Computed values

Crystal	System	Method	Remark	d(Si_ads–Co_surf), shortest [Å]	d(H_ads–Co_surf), shortest [Å]	Length of the longest Si-H bond within the adsorbed species [Å]	d_Si–Si of the adsorbed species [Å]
Si₂H₆* on Co/Si-terminated CoSi(100) with 1.9 EtCp/nm²	surface cell area 1.56 nm²	rev-vdW-DF2	it may split as it lands	2.30	1.51	1.84	2.40